DFT (r2SCAN) gives Zr4Zn3In (P4/mmm) an E_f of -0.32 eV atom⁻¹. DFT (LDA) gives MgNiP (P4/nmm) an E_f of -0.68 eV atom⁻¹. vdW-DF-C09 gives Ba2ZnIn3 (Cm) (remark: doubtful: it includes the strain energy of another functional's geometry) an E_f of -0.50 eV atom⁻¹. DFT (LDA) gives PbGe4Si (P3m1) a calculated band gap Eg of 0.00 eV.